Calculated properties

Compound, Theory, Remark, 0 K thermochemical threshold energy [eV]
the gas-phase ion-pair formation e⁻ + TeH(CF3) → Te(CF3)⁺ + H⁻ + e⁻, ωB97M-V//ωB97X-D3(BJ), not checked against measurements, 11.22
gas-phase ion-pair formation e⁻ + Si(iPr)F3 → Si(iPr)F2⁺ + F⁻ + e⁻, r²SCAN-D4//ωB97X-D3(BJ), not checked against measurements, 11.07
gas-phase reaction e + SiF3I → SiF2I + F⁺ + 2e, r²SCAN-D4//ωB97X-D3(BJ), not checked against measurements, 24.08
dissociative electron attachment to gas-phase TeOF2 yielding O⁻ and TeF2, PBE0-D3(BJ)//ωB97X-D3(BJ), not checked against measurements, 2.90
gas-phase dissociative ionization e⁻ + TiCp(NH2) → TiCp + NH2⁺ + 2 e⁻, CCSD(T)//ωB97X-D3(BJ), not checked against measurements; a ground state's spin is unsure, 15.47
the gas-phase dissociative electron attachment e⁻ + PH2(NMe2) → PH2 + NMe2⁻, B2GP-PLYP-D3(BJ)//ωB97X-D3(BJ), not checked against measurements, 2.30
"Cl⁻ formation from gaseous CuCl(NH2) by electron-induced ion-pair dissociation, leaving Cu(NH2)⁺", ωB97M-V//ωB97X-D3(BJ), not checked against measurements; the double hybrid and the other functionals disagree, 7.79
gas-phase dissociative electron attachment e⁻ + Se(iPr)Cl → Se(iPr)⁻ + Cl, CCSD(T)//ωB97X-D3(BJ), not checked against measurements, 0.78
gas-phase dissociative electron attachment e⁻ + SiF3(OEt) → SiF3 + OEt⁻, CCSD(T)//ωB97X-D3(BJ), not checked against measurements, 3.84
dissociative ionization of gaseous Mo(C2H4)(CO)2 to Mo(CO)2⁺ + C2H4 + 2e⁻ by electron impact, B2GP-PLYP-D3(BJ)//ωB97X-D3(BJ), not checked against measurements, 9.22
gas-phase reaction e + TaOCl3 → TaCl3 + O⁺ + 2e, CCSD(T)//ωB97X-D3(BJ), not checked against measurements; a ground state's spin is unsure, 21.67
the gas-phase dissociative ionization e⁻ + SiF(OH)3 → SiF(OH)2 + OH⁺ + 2 e⁻, B2GP-PLYP-D3(BJ)//ωB97X-D3(BJ), not checked against measurements, 18.76
the gas-phase dissociative electron attachment e⁻ + MoCl3(OMe) → MoCl3⁻ + OCH3, ωB97M-V//ωB97X-D3(BJ), not checked against measurements, 0.66
gas-phase dissociative ionization e⁻ + Ti(NMe2)3 → Ti(NMe2)2 + NMe2⁺ + 2 e⁻, r²SCAN-D4//ωB97X-D3(BJ), "not checked against measurements; a ground state's spin is unsure; the ion is taken intact, though it has a lower isomer", 12.02
gas-phase dissociative ionization e⁻ + SeH(iPr) → SeH + iPr⁺ + 2 e⁻, ωB97M-V//ωB97X-D3(BJ), not checked against measurements, 9.76
the gas-phase dissociative ionization e⁻ + GaH(NEtMe) → GaH + NEtMe⁺ (rearranged) + 2 e⁻, PBE0-D3(BJ)//ωB97X-D3(BJ), not checked against measurements, 6.88
gas-phase dissociative electron attachment e⁻ + Mo(iPrCp)H → MoH⁻ + iPrCp, B2GP-PLYP-D3(BJ)//ωB97X-D3(BJ), not checked against measurements; a ground state's spin is unsure; spin-contaminated, 2.96
gas-phase dissociative ionization e⁻ + Ta(NtBu)(NH2)3 → Ta(NH2)3⁺ + NtBu + 2 e⁻, r²SCAN-D4//ωB97X-D3(BJ), not checked against measurements, 11.47
dissociative ionization of gas-phase GeH2(NH2) by electron impact to give GeH(NH2)⁺ + H + 2e⁻, r²SCAN-D4//ωB97X-D3(BJ), not checked against measurements, 10.44
dissociative electron attachment to gas-phase CoCl2Br yielding Br⁻ and CoCl2, r²SCAN-D4//ωB97X-D3(BJ), not checked against measurements, -1.30
SiCl2I⁻ + Cl dissociation channel of electron attachment to an isolated SiCl3I molecule, PBE0-D3(BJ)//ωB97X-D3(BJ), not checked against measurements, 1.48
gas-phase dissociative ionization e⁻ + SnMeBr2 → SnMeBr + Br⁺ + 2 e⁻, ωB97M-V//ωB97X-D3(BJ), not checked against measurements, 13.64
gas-phase dissociative ionization e⁻ + MoO2Cl(OMe) → MoO2Cl⁺ + OCH3 + 2 e⁻, B2GP-PLYP-D3(BJ)//ωB97X-D3(BJ), not checked against measurements, 13.42
the gas-phase ion-pair formation e⁻ + SiH2F → SiHF⁺ + H⁻ + e⁻, ωB97M-V//ωB97X-D3(BJ), not checked against measurements, 11.00